* Zn2GeSiN4 [I-4]: LAK electron effective mass 0.28 m_e
* AgSb2BiSe6, freestanding sheet: revTPSS electron effective mass 0.13 m_e
* MoRb4S4 [P-43m, no. 215], sheared by +3.6% between the [110] and [001] axes: DFT (r2SCAN) (remark: doubtful) electron effective mass 1.29 m_e
* AuCl3 [P21/c, no. 14]: DFT (LDA) electron effective mass 1.71 m_e
* As2S2Se [R3m], +1% biaxial strain in the (0001) plane, other dimensions held: rev-vdW-DF2 electron effective mass 0.18 m_e
* In2Al3AuSe8 [P-4, no. 81], constrained to the AgAl3In2Se8 lattice: DFT (r2SCAN) electron effective mass 0.19 m_e
* In3Al2P5 [R3m], -1% biaxial strain in the (11-20) plane: optPBE-vdW (remark: doubtful) electron effective mass 0.40 m_e
* Zn2SrRb2S4 [C2/m, no. 12]: DFT (PBEsol) electron effective mass 0.27 m_e